We ran CHGNet 0.3.0 (machine-learned potential) on AsO<sub>4</sub>Sc in No. 82 and found that its lowest optical phonon at the zone centre (negative if imaginary) is 41.84 cm⁻¹.

We ran PBE+D3(BJ) on GaInS<sub>2</sub> in No. 160 (constrained to the InGaSe<sub>2</sub> lattice) and found that its lowest optical phonon at the zone centre (negative if imaginary) is 56.72 cm⁻¹.

We ran PET-OMat-S (machine-learned potential) on CrFePt2P2 in P-62m and found that its lowest optical phonon at the zone centre (negative if imaginary) is -52.73 cm⁻¹.

When CdHgTe<sub>2</sub> in No. 156 (under 4 GPa pressure) is calculated with Stillinger-Weber (force field), the lowest optical phonon at the zone centre (negative if imaginary) is 45.37 cm⁻¹.

When BaPd2 in Fd-3m (on the lattice of CaPd2) is calculated with PET-OMat-S (machine-learned potential), the lowest optical phonon at the zone centre (negative if imaginary) is 89.20 cm⁻¹.

When fluorite-type CoSi2 in Fm-3m (+1% uniaxial strain along [111]) is calculated with SevenNet-0 (machine-learned potential), the lowest optical phonon at the zone centre (negative if imaginary) is 215.0 cm⁻¹.

When K<sub>2</sub>NbO<sub>6</sub>Ta in No. 123 (+1.2% [001] uniaxial strain) is calculated with PBE, the lowest optical phonon at the zone centre (negative if imaginary) is -229.3 cm⁻¹.

When cubic O<sub>3</sub>SrTi (-1% [001] uniaxial strain) is calculated with r²SCAN, the lowest optical phonon at the zone centre (negative if imaginary) is -57.17 cm⁻¹.

When O<sub>6</sub>Pb<sub>2</sub>SbSc in No. 123 is calculated with PBEsol, the lowest optical phonon at the zone centre (negative if imaginary) is -140.6 cm⁻¹.

When Al<sub>2</sub>Ir in No. 123 (+1.5% [110] uniaxial strain) is calculated with MACE-MPA-0 (machine-learned potential), the lowest optical phonon at the zone centre (negative if imaginary) is 158.9 cm⁻¹.

We ran SevenNet-l3i5 (machine-learned potential) on O<sub>2</sub>PbTeTi in No. 99 and found that its lowest optical phonon at the zone centre (negative if imaginary) is 52.98 cm⁻¹.

When stibnite (S<sub>3</sub>Sb<sub>2</sub>) in No. 62 (constrained to the Sb<sub>2</sub>Se<sub>3</sub> lattice) is calculated with PBE+D3(BJ), the lowest optical phonon at the zone centre (negative if imaginary) is 10.14 cm⁻¹.

We ran rev-vdW-DF2 on tetragonal Si<sub>2</sub>W in No. 139 and found that its lowest optical phonon at the zone centre (negative if imaginary) is 251.0 cm⁻¹.

We ran PET-OMat-S (machine-learned potential) on GaIn<sub>2</sub>Sb<sub>3</sub> in No. 156 and found that its lowest optical phonon at the zone centre (negative if imaginary) is 24.89 cm⁻¹.

When ILuPTl in No. 160 (ε<sub>biax</sub> = -3.6% in the (0001) plane, all other strains zero) is calculated with PBE+D3(BJ), the lowest optical phonon at the zone centre (negative if imaginary) is 50.89 cm⁻¹.

We ran LDA on Ba<sub>3</sub>O<sub>5</sub>Ti in No. 140 and found that its lowest optical phonon at the zone centre (negative if imaginary) is -67.70 cm⁻¹.

When Li4InH4 in I4/m is calculated with PET-OMat-S (machine-learned potential), the lowest optical phonon at the zone centre (negative if imaginary) is 128.8 cm⁻¹.

We ran PBEsol on zinc-blende BP in F-43m (+1.5% biaxial strain in the (001) plane) and found that its lowest optical phonon at the zone centre (negative if imaginary) is 790.4 cm⁻¹.

When HgZnSeTe in P3m1 is calculated with PBEsol, the lowest optical phonon at the zone centre (negative if imaginary) is 26.02 cm⁻¹.

When S<sub>2</sub>TeZn<sub>3</sub> in No. 119 is calculated with r²SCAN, the lowest optical phonon at the zone centre (negative if imaginary) is 63.41 cm⁻¹.

We ran PBEsol on CdZrO3 in R3c and found that its lowest optical phonon at the zone centre (negative if imaginary) is 86.01 cm⁻¹.

When GaInMgO<sub>4</sub> in No. 160 is calculated with PBEsol, the lowest optical phonon at the zone centre (negative if imaginary) is 98.27 cm⁻¹, the mean electronic relative permittivity is 4.013, the long-wavelength refractive index (mean over directions) is 2.003 and the birefringence (extraordinary less ordinary index) is -0.054.

We ran PBEsol on NbRu in No. 123 (under 3 GPa pressure) and found that its lowest optical phonon at the zone centre (negative if imaginary) is 142.5 cm⁻¹.

When CaSSe in No. 9 is calculated with MACE-MPA-0 (machine-learned potential), the lowest optical phonon at the zone centre (negative if imaginary) is 35.13 cm⁻¹.